Computed values

RhHfLa (P4/nmm) | r2SCAN | mass per unit volume 9.59 g/cm³ | decomposition energy (negative if stable) -3 meV per atom | total density of states (TDOS) at E_F 0.98 per eV per atom
TaNi5Zn2 (I4/mmm) | PBEsol | mass per unit volume 10.74 g/cm³ | decomposition energy (negative if stable) -9 meV per atom | total density of states (TDOS) at E_F 0.35 per eV per atom
Nb5S4 (I4/m) | r2SCAN | mass per unit volume 6.33 g/cm³ | decomposition energy (negative if stable) 12 meV per atom | cohesive energy 5.91 eV per atom | total density of states (TDOS) at E_F 0.53 per eV per atom
NbNd2KO6 (C2/m) | r2SCAN | mass per unit volume 5.66 g/cm³ | decomposition energy (negative if stable) -28 meV per atom
AlZr3O (Cmcm) | r²SCAN+rVV10 | mass per unit volume 6.14 g/cm³ | decomposition energy (negative if stable) 3 meV per atom | cohesive energy 6.33 eV per atom | total density of states (TDOS) at E_F 0.48 per eV per atom
Fe2CuLi3O6 (C2/m) | r²SCAN+U | mass per unit volume 4.51 g/cm³ | decomposition energy (negative if stable) 24 meV per atom
Zn2Ni4Y3 (Amm2) | r²SCAN+rVV10 | mass per unit volume 6.91 g/cm³ | decomposition energy (negative if stable) 55 meV per atom | cohesive energy 4.37 eV per atom | total density of states (TDOS) at E_F 0.70 per eV per atom
In6Cu6Ca (Immm) | r2SCAN | mass per unit volume 8.09 g/cm³ | decomposition energy (negative if stable) 15 meV per atom | cohesive energy 3.22 eV per atom | total density of states (TDOS) at E_F 0.30 per eV per atom